{"formula": "ordered BaGa0.5Al0.5", "sg": "R3m, #160", "case": "(0001) biaxial strain, ε = +4.5%", "xc": "PBEsol", "remark": "doubtful", "average electron speed at the Fermi level [10⁵ m/s]": 2.355}
{"formula": "TlPS2Se2", "sg": "C2, #5", "xc": "TM", "remark": "doubtful", "effective mass of electrons [m_0]": 0.24}
{"formula": "tetragonal zircon BiVO4", "sg": "I41/amd", "case": "+2.25% biaxial strain in the (001) plane", "xc": "PBEsol", "energy relative to the unstrained structure [meV per atom]": 7.637, "mean biaxial stress (tension positive) [GPa]": 3.583}
{"formula": "MoSTe", "sg": "Cm, #8", "case": "-1.5% strain applied along the [010] axis", "xc": "r2SCAN+D3(BJ)", "energy relative to the unstrained structure [meV per atom]": 2.530, "stress along the uniaxial loading direction (positive for tension) [GPa]": -2.501}
{"formula": "WNbC", "sg": "P-3m1, #164", "xc": "PBEsol", "softest optical mode frequency at q = 0 (negative if unstable) [cm^-1]": 77.13, "phonon-limited basal-plane resistivity at room temperature [uOhm cm]": 14.93, "e-ph resistivity at room temperature (I ∥ c) [uOhm cm]": 13.45, "λep": 0.374, "average distance an electron travels between collisions at room temperature [nm]": 8.092}
{"formula": "PtSe", "sg": "R3m, #160", "case": "(0001) biaxial strain, ε = +1%", "xc": "r2SCAN", "calculated electronic band gap [eV]": 0.0}
{"formula": "CaZnAsN", "sg": "P4/nmm, #129", "case": "at the lattice parameters of CaNiAsN", "xc": "BEEF-vdW", "average DOS within approximately ±0.2 eV of the Fermi level [states/eV per atom]": 0.215}
{"formula": "CdTl4Sb4Te", "sg": "R3m", "case": "on the lattice of CdTl4Sb4Se", "xc": "HSE12s", "calculated electronic band gap [eV]": 0.0}
{"formula": "SnS", "sg": "I41md", "xc": "CHGNet 0.3.0 (machine-learned potential)", "softest optical mode frequency at q = 0 (negative if unstable) [cm^-1]": 19.18}
{"formula": "XA-type Ti2CoAl", "xc": "WC", "E_f [eV per atom]": -0.3}
{"formula": "Ti3Ir2CuGa2Al", "sg": "Amm2", "xc": "HSE06", "average DOS within approximately ±0.2 eV of the Fermi level [states/eV per atom]": 0.261}
{"formula": "Ti2CoAl3", "sg": "R-3m, #166", "case": "at the lattice parameters of Ti2AgAl3", "xc": "r2SCAN", "calculated electronic band gap [eV]": 0.0}